DFT results

compound & symmetry & method & result \\
\hline
monoclinic Y₂GaSn & P2₁/m & r²SCAN & Sn 5s PDOS per atom integrated over occupied states 1.3; tin 5s band centre (filled states only, Fermi level at zero) -7.62 eV; Sn 5p PDOS per atom integrated over occupied states 3.0; tin 5p band centre (filled states only, Fermi level at zero) -2.39 eV \\
triclinic C₁₁H₈N₂ & P-1 & r2SCAN+rVV10 & C 2p PDOS per atom integrated over occupied states 2.8; occupied C 2p band centre relative to the VBM -4.46 eV; H 1s PDOS per atom integrated over occupied states 0.7; occupied H 1s band centre relative to the VBM -5.05 eV; N 2p PDOS per atom integrated over occupied states 3.5; occupied N 2p band centre relative to the VBM -3.14 eV \\
hexagonal Ni₂AsSe₂ & P6₃/mmc & r2SCAN+rVV10 & Se 4p PDOS per atom integrated over occupied states 4.4; selenium 4p band centre (filled states only, Fermi level at zero) -3.56 eV \\
orthorhombic NbRuIrPt & Pmmm & r²SCAN & Nb 4d PDOS per atom integrated over occupied states 4.1; niobium 4d band centre (filled states only, Fermi level at zero) -3.54 eV; Ru 4d PDOS per atom integrated over occupied states 7.3; ruthenium 4d band centre (filled states only, Fermi level at zero) -2.76 eV; Ir 5d PDOS per atom integrated over occupied states 7.9; iridium 5d band centre (filled states only, Fermi level at zero) -3.49 eV \\
tetragonal Mo₄SiB & P4/mcc & r²SCAN & Mo 4d PDOS per atom integrated over occupied states 5.2; molybdenum 4d band centre (filled states only, Fermi level at zero) -3.00 eV; Si 3p PDOS per atom integrated over occupied states 2.7; silicon 3p band centre (filled states only, Fermi level at zero) -4.86 eV; B 2p PDOS per atom integrated over occupied states 2.4; boron 2p band centre (filled states only, Fermi level at zero) -4.12 eV \\
tetragonal Sr₂MnRh₄Sn₃ & P-4m2 & r²SCAN & Sn 5p PDOS per atom integrated over occupied states 2.9; tin 5p band centre (filled states only, Fermi level at zero) -3.05 eV \\
C20H26MnN4O12S2 & P-1 & r2SCAN+rVV10 & N 2p PDOS per atom integrated over occupied states 3.2; occupied N 2p band centre relative to the VBM -6.21 eV; H 1s PDOS per atom integrated over occupied states 0.5; occupied H 1s band centre relative to the VBM -7.56 eV; Mn 3d PDOS per atom integrated over occupied states 5.2; occupied Mn 3d band centre relative to the VBM -1.67 eV \\
tetragonal LaMn₂GeP & I4mm & r²SCAN & La 5d PDOS per atom integrated over occupied states 2.3; lanthanum 5d band centre (filled states only, Fermi level at zero) -2.80 eV; La 4f PDOS per atom integrated over occupied states 0.2; lanthanum 4f band centre (filled states only, Fermi level at zero) -2.02 eV; Mn 3d PDOS per atom integrated over occupied states 5.6; manganese 3d band centre (filled states only, Fermi level at zero) -3.24 eV \\
tetragonal Sr₂RhPt₃Ga₄ & P-4m2 & r²SCAN & Rh 4d PDOS per atom integrated over occupied states 8.5; rhodium 4d band centre (filled states only, Fermi level at zero) -2.35 eV; Pt 5d PDOS per atom integrated over occupied states 9.1; platinum 5d band centre (filled states only, Fermi level at zero) -3.62 eV; Ga 4s PDOS per atom integrated over occupied states 1.3; gallium 4s band centre (filled states only, Fermi level at zero) -6.71 eV \\
rhombohedral Ni₃Cu₂ & R-3m & r²SCAN & Ni 3d PDOS per atom integrated over occupied states 8.8; nickel 3d band centre (filled states only, Fermi level at zero) -2.20 eV; Cu 3d PDOS per atom integrated over occupied states 9.8; copper 3d band centre (filled states only, Fermi level at zero) -3.04 eV \\
tetragonal Ta₅W₄Cu & P4/mmm & r²SCAN & Ta 5d PDOS per atom integrated over occupied states 4.0; tantalum 5d band centre (filled states only, Fermi level at zero) -2.25 eV; W 5d PDOS per atom integrated over occupied states 5.0; tungsten 5d band centre (filled states only, Fermi level at zero) -2.13 eV; Cu 3d PDOS per atom integrated over occupied states 9.6; copper 3d band centre (filled states only, Fermi level at zero) -3.48 eV \\
tetragonal Sc₃Rh₂ & P4/mmm & r²SCAN & Sc 3d PDOS per atom integrated over occupied states 1.8; scandium 3d band centre (filled states only, Fermi level at zero) -2.07 eV; Rh 4d PDOS per atom integrated over occupied states 8.4; rhodium 4d band centre (filled states only, Fermi level at zero) -2.93 eV \\
orthorhombic Au₇In₂Bi & Cmmm & r²SCAN & Bi 6s PDOS per atom integrated over occupied states 2.0; bismuth 6s band centre (filled states only, Fermi level at zero) -11.10 eV; Bi 6p PDOS per atom integrated over occupied states 3.2; bismuth 6p band centre (filled states only, Fermi level at zero) -3.33 eV \\
triclinic C₃₀H₂₄N₆ & P-1 & r2SCAN+rVV10 & C 2p PDOS per atom integrated over occupied states 2.7; occupied C 2p band centre relative to the VBM -5.23 eV; H 1s PDOS per atom integrated over occupied states 0.7; occupied H 1s band centre relative to the VBM -5.76 eV; N 2p PDOS per atom integrated over occupied states 3.4; occupied N 2p band centre relative to the VBM -4.06 eV \\
monoclinic Li₂ZnGeO₄ & Pc & r²SCAN & Zn 3d PDOS per atom integrated over occupied states 9.9; occupied Zn 3d band centre relative to the VBM -3.73 eV; Ge 4s PDOS per atom integrated over occupied states 0.5; occupied Ge 4s band centre relative to the VBM -6.56 eV; Ge 4p PDOS per atom integrated over occupied states 1.0; occupied Ge 4p band centre relative to the VBM -3.63 eV \\
Ti2PdPt2 & P4/mbm & r²SCAN & Ti 3d PDOS per atom integrated over occupied states 2.8; titanium 3d band centre (filled states only, Fermi level at zero) -2.63 eV; Pd 4d PDOS per atom integrated over occupied states 9.3; palladium 4d band centre (filled states only, Fermi level at zero) -2.72 eV; Pt 5d PDOS per atom integrated over occupied states 8.9; platinum 5d band centre (filled states only, Fermi level at zero) -4.42 eV \\
orthorhombic La₃Ir₃Si₂ & Pnma & r²SCAN & La 5d PDOS per atom integrated over occupied states 2.1; lanthanum 5d band centre (filled states only, Fermi level at zero) -2.62 eV; La 4f PDOS per atom integrated over occupied states 0.2; lanthanum 4f band centre (filled states only, Fermi level at zero) -2.02 eV; Ir 5d PDOS per atom integrated over occupied states 8.0; iridium 5d band centre (filled states only, Fermi level at zero) -2.76 eV \\
Tl3In2GaI6 & C2/m & r2SCAN+rVV10 & Ga 4s PDOS per atom integrated over occupied states 2.0; occupied Ga 4s band centre relative to the VBM -3.94 eV; Ga 4p PDOS per atom integrated over occupied states 1.0; I 5p PDOS per atom integrated over occupied states 5.2; occupied I 5p band centre relative to the VBM -2.44 eV \\
rhombohedral Cs₂AlU₃O₁₂ & R-3m & r²SCAN & U 5f PDOS per atom integrated over occupied states 2.5; uranium 5f band centre (filled states only, Fermi level at zero) -1.89 eV; O 2p PDOS per atom integrated over occupied states 4.6; oxygen 2p band centre (filled states only, Fermi level at zero) -2.10 eV \\
LaZrNi2 & P4/mmm & r²SCAN & La 5d PDOS per atom integrated over occupied states 2.5; lanthanum 5d band centre (filled states only, Fermi level at zero) -1.86 eV; La 4f PDOS per atom integrated over occupied states 0.2; lanthanum 4f band centre (filled states only, Fermi level at zero) -1.31 eV; Zr 4d PDOS per atom integrated over occupied states 3.2; zirconium 4d band centre (filled states only, Fermi level at zero) -2.49 eV \\
rhombohedral KSc(CO₃)₂ & R-3 & r²SCAN & K 3p PDOS per atom integrated over occupied states 6.0; occupied K 3p band centre relative to the VBM -11.02 eV; Sc 3d PDOS per atom integrated over occupied states 1.2; occupied Sc 3d band centre relative to the VBM -3.78 eV; C 2p PDOS per atom integrated over occupied states 1.4; occupied C 2p band centre relative to the VBM -5.86 eV \\
tetragonal La₂YAlO & P4/mmm & r²SCAN & La 5d PDOS per atom integrated over occupied states 2.1; lanthanum 5d band centre (filled states only, Fermi level at zero) -1.83 eV; La 4f PDOS per atom integrated over occupied states 0.1; lanthanum 4f band centre (filled states only, Fermi level at zero) -2.24 eV; Y 4d PDOS per atom integrated over occupied states 1.8; yttrium 4d band centre (filled states only, Fermi level at zero) -1.87 eV \\
trigonal Rb₃AcBi₂O₆ & P-3m1 & r²SCAN & Rb 4p PDOS per atom integrated over occupied states 5.9; occupied Rb 4p band centre relative to the VBM -9.68 eV; Bi 6s PDOS per atom integrated over occupied states 1.4; occupied Bi 6s band centre relative to the VBM -8.09 eV; Bi 6p PDOS per atom integrated over occupied states 1.8; occupied Bi 6p band centre relative to the VBM -2.47 eV \\
monoclinic CaLa₂In₃Te₆ & C2/m & r2SCAN+rVV10 & La 5d PDOS per atom integrated over occupied states 1.9; La 4f PDOS per atom integrated over occupied states 0.2; lanthanum 4f band centre (filled states only, Fermi level at zero) -1.61 eV; In 5s PDOS per atom integrated over occupied states 1.8; indium 5s band centre (filled states only, Fermi level at zero) -3.34 eV; In 5p PDOS per atom integrated over occupied states 1.2 \\